According to DFT (r2SCAN), the Rh3Hf2Ca (100) surface (#123) (terminated by half a plane of Rh, with CaHf2 beneath) has a surface energy of 1.9 J m-2. At the r²SCAN+U level, the InCo4BaO7 (010) surface (#1) (Co-terminated, with O and Co2O3 beneath and, on the other side, Co-terminated, with O and BaCoInO beneath) shows an average surface energy of 1.22 J m-2 and an azimuthally averaged mean surface stress (tensile > 0) of 0.0 N/m. At the r²SCAN+rVV10 level, a random alloy of InGaP (In content 10.8%) (#216) shows a mean atomic volume of 21 Å³/atom. According to r²SCAN with HSE06 band edges, the point defect H_i in Sr2BaF6 (#139) (in the growth regime where the defect forms most readily) has a formation energy at the VBM for charge state +1 of -2.97 eV, a formation energy at the VBM for charge state 0 of 2.98 eV and a formation energy at the VBM for charge state -1 of 7.82 eV. According to DFT (r2SCAN), IrBa3O7 (#127) has an Ir–O nearest-neighbor distance of 1.86 angstrom and a Ba–O nearest-neighbor distance of 2.67 angstrom. According to DFT (r2SCAN), HfBa2O4 (#139) has an E_above_hull of 0.0 meV/atom, an atomization energy per atom of 6.54 eV/atom, a density ρ of 7.34 g/cm³ and a formation energy with SOC of -3.421 eV/atom. According to DFT (r2SCAN), the (101) surface of SrIrPdGaSn (P4/nmm) (ending in half a plane of Sr over PdGa) has a surface energy of 1.0 J m-2. At the r²SCAN+rVV10 level, the (001) surface of Ag3TaTe2Se2 (Cmm2) (ending in half a plane of Ag over 2 Te, from the bulk band edges) shows an ionization potential of 4.5 eV.